{"compound": "isolated Sb(ads) at step B (triangular microfacet) of Ti(0001)", "method": "transition-state theory on r2SCAN+rVV10 with PBEsol's prefactor", "remark": "this method missed its lab check on barriers", "rate per path of hopping on the terrace (25 °C) [s⁻¹]": 2.4e+10, "rate per path of hopping on the terrace (100 °C) [s⁻¹]": 5.8e+10}
{"compound": "a single Sn adatom at an A step (with a square microfacet) of Pt(111)", "method": "transition-state theory on PBEsol", "remark": "the same calculation in r2SCAN+rVV10 missed its lab check on barriers", "rate per path of hopping on the terrace (25 °C) [s⁻¹]": 1.4e+09, "rate per path of hopping on the terrace (100 °C) [s⁻¹]": 6e+09, "rate per path of hopping on the terrace (250 °C) [s⁻¹]": 3e+10, "rate per path of hopping on the terrace (400 °C) [s⁻¹]": 7.4e+10}
{"compound": "isolated Zr(ads) at step B (triangular microfacet) of Au(111)", "method": "transition-state theory on PBEsol", "remark": "the same calculation in r2SCAN+rVV10 missed its lab check on barriers; the prefactor is assumed, and may be tenfold off; only a scale, as the barrier is under 3 kT", "rate per path of hopping on the terrace (250 °C) [s⁻¹]": 9.5e+11, "rate per path of hopping on the terrace (400 °C) [s⁻¹]": 2.1e+12}
{"compound": "single Nb adatom at a square-microfacet (A-type) step on the Ir(111) surface", "method": "transition-state theory on PBEsol with r2SCAN+rVV10's prefactor", "remark": "the same calculation in r2SCAN+rVV10 missed its lab check on barriers", "rate per path of hopping on the terrace (25 °C) [s⁻¹]": 5300, "rate per path of hopping on the terrace (100 °C) [s⁻¹]": 310000, "rate per path of hopping on the terrace (250 °C) [s⁻¹]": 3.2e+07, "rate per path of hopping on the terrace (400 °C) [s⁻¹]": 4.1e+08}
{"compound": "a single Pd adatom at an A step (with a square microfacet) of Os(0001)", "method": "transition-state theory on RPBE with r2SCAN+rVV10's prefactor", "remark": "the same calculation in r2SCAN+rVV10 missed its lab check on barriers", "rate per path of hopping on the terrace (25 °C) [s⁻¹]": 9.3e+08, "rate per path of hopping on the terrace (100 °C) [s⁻¹]": 4.4e+09, "rate per path of hopping on the terrace (250 °C) [s⁻¹]": 2.6e+10, "rate per path of hopping on the terrace (400 °C) [s⁻¹]": 6.9e+10}
{"compound": "Hf monomer at a close-packed step on W(110)", "method": "transition-state theory on r2SCAN+rVV10", "remark": "this method missed its lab check on barriers; the program warned about an electronic state; the slab's magnetism may be an artefact", "rate per path of hopping on the terrace (25 °C) [s⁻¹]": 1000, "rate per path of hopping on the terrace (100 °C) [s⁻¹]": 69000, "rate per path of hopping on the terrace (250 °C) [s⁻¹]": 8.6e+06, "rate per path of hopping on the terrace (400 °C) [s⁻¹]": 1.2e+08}
{"compound": "a single Bi adatom at a B step (with a triangular microfacet) of Ru(0001)", "method": "transition-state theory on RPBE with PBEsol's prefactor", "remark": "the same calculation in r2SCAN+rVV10 missed its lab check on barriers", "rate per path of hopping on the terrace (25 °C) [s⁻¹]": 2.4e+09, "rate per path of hopping on the terrace (100 °C) [s⁻¹]": 8.3e+09, "rate per path of hopping on the terrace (250 °C) [s⁻¹]": 3.4e+10}